Simulation summary

In_Ga in AgGaSe4Zn2 (#6) (substituted fraction x = 1/4) was studied in HSE06 hybrid DFT, where its calculated largest spacing between adjacent energy levels near the Fermi level equals 0.550 eV and its calculated E_LUMO − E_HOMO equals 0.550 eV.
V_In^{0} (site 1 of 7) in ordered In0.875Ga0.125As0.125Sb0.875 (#1) (48-atom simulation cell) was studied in r2SCAN meta-GGA (remark: doubtful: the moment doesn't fit the electron count, so bands are partly filled on this k-mesh), where its M_tot per cell equals 0.725 μB and its highest spin magnetic moment among all atomic sites equals 0.051 μB.
CrRh7 (Fm-3m) was studied in HSEsol, where its N(E) within ~0.4 eV of EF equals 0.768 states/eV per atom, its spin polarisation of the electronic states near the Fermi level equals 11.55 % and its highest spin magnetic moment among all atomic sites equals 3.350 μB.
A neutral Ru-on-Ta antisite in TaMnRuGa (F-43m) (32-atom cell) was studied in r2SCAN meta-GGA, where its N(E) within ~0.4 eV of EF equals 0.522 states/eV per atom, its spin polarisation of the electronic states near the Fermi level equals -12.77 %, its M_tot per cell equals 11.27 μB and its highest spin magnetic moment among all atomic sites equals 3.134 μB.